DFT results

[HSE] Ta-Nb-W-Co compound TaNb2WCo8 (No. 156), zirconium substitutional on niobium (next to 12 Co, 1 Nb and 3 W), 1/6 substitution (remark: doubtful: it includes the strain energy of another functional's geometry): ΔE_sub = -0.21 eV
[GGA-PBEsol] MgLa2Zn4In3 (C222), Cd substituting for In (4-fold site), 1 in 9: ΔE_sub = 0.45 eV
[WC] Zr-Pt compound Zr3Pt4 (No. 148), aluminum substitutional on platinum (site 1 of 3), 1/16 substitution (remark: doubtful: it includes the strain energy of another functional's geometry): ΔE_sub = 1.25 eV
[GGA-PBEsol] Ba-Pt-Pd-Ga compound Ba2Pt3PdGa4 (No. 21), tin substitutional on gallium (site 3 of 3), 1/12 substitution: ΔE_sub = 0.04 eV
[PET-OMat-S (machine-learned potential)] Li2MgIr (P-43m), Ca substituting for Mg (next to 4 Ir, 4 Li and 6 Mg), 1 in 8: ΔE_sub = 0.43 eV
[GGA-PBEsol] indium aluminum phosphide (In5Al2P7) (No. 1), magnesium substitutional on indium (site 3 of 5), 1/10 substitution: ΔE_sub = 0.26 eV
[DFT-LDA] Ca-Pd-Bi compound CaPd4Bi2 (No. 136), strontium substitutional on calcium, 1/4 substitution (remark: doubtful: it includes the strain energy of another functional's geometry): ΔE_sub = -0.20 eV
[MACE-MPA-0+D3(BJ) (machine-learned potential)] magnesium copper gallium selenide (Mg2CuGaSe4) (No. 121), arsenic substitutional on selenium, 1/20 substitution: ΔE_sub = 1.64 eV
[SevenNet-l3i5 (machine-learned potential)] Mg5Zn3 (P63/mcm), Ni substituting for Zn, 1 in 12: ΔE_sub = -0.27 eV
[GGA-PBEsol] Pd5ZnP (P4/mmm), As substituting for P, 1 in 4: ΔE_sub = 0.79 eV
[PET-OMat-S (machine-learned potential)] Y-Pd-In compound Y2PdIn8 (No. 123), tin substitutional on indium (site 1 of 3), 1/24 substitution: ΔE_sub = -0.16 eV
[MACE-MPA-0 (machine-learned potential)] open-framework Si (Si24) (Cmcm), Ti substituting for Si (site 3 of 3), 1 in 36: ΔE_sub = 1.96 eV
[r²SCAN] Y2GeO5 (C2/c), P substituting for Ge, 1 in 4 (remark: doubtful): ΔE_sub = 0.34 eV
[SevenNet-l3i5 (machine-learned potential)] Cs2Sb2Al2O7 (No. 164), potassium substitutional on cesium, 1/6 substitution: ΔE_sub = -0.02 eV
[r²SCAN+SOC] titanium niobium molybdenum nitride (Ti2NbMo3N6) (No. 146), boron substitutional on nitrogen (site 1 of 2), 1/24 substitution (remark: doubtful: it includes the strain energy of another functional's geometry): ΔE_sub = 2.12 eV
[GGA-PBEsol] Hf-Zr-Ni compound Hf2ZrNi (No. 123), palladium substitutional on nickel, 1/8 substitution: ΔE_sub = -0.44 eV
[HSE] strontium hafnium tin oxide (Sr2HfSnO6) (No. 14), niobium substitutional on hafnium, 1/4 substitution (remark: doubtful: it includes the strain energy of another functional's geometry): ΔE_sub = 3.45 eV
[GGA-PBEsol] cesium copper bismuth sulfide (CsCuBi2S4) (No. 11), selenium substitutional on sulfur (next to 4 Bi), 1/16 substitution: ΔE_sub = 0.06 eV
[SevenNet-0 (machine-learned potential)] Cu-Al compound Cu2Al3 (No. 164), rhodium substitutional on copper, 1/18 substitution: ΔE_sub = -2.43 eV
[GGA-PBEsol] Sr2OI2 (No. 72), tellurium substitutional on iodine, 1/12 substitution: ΔE_sub = 2.28 eV
[DFT-LDA] V-Cr compound V3Cr2 (No. 139), tungsten substitutional on chromium, 1/10 substitution (remark: doubtful: it includes the strain energy of another functional's geometry): ΔE_sub = 0.30 eV
[r²SCAN+SOC] Mg-Ni-Ga compound MgNi4Ga3 (No. 166), silicon substitutional on gallium (8-fold site), 1/12 substitution (remark: doubtful: it includes the strain energy of another functional's geometry): ΔE_sub = -0.24 eV
[GGA-PBEsol] cubic In2O3, iron substitutional on indium (site 1 of 2), 1/16 substitution: ΔE_sub = 1.65 eV
[GAM] Ag3AsS4 (No. 31), tellurium substitutional on sulfur (site 1 of 3), 1/16 substitution (remark: doubtful: it includes the strain energy of another functional's geometry): ΔE_sub = 0.57 eV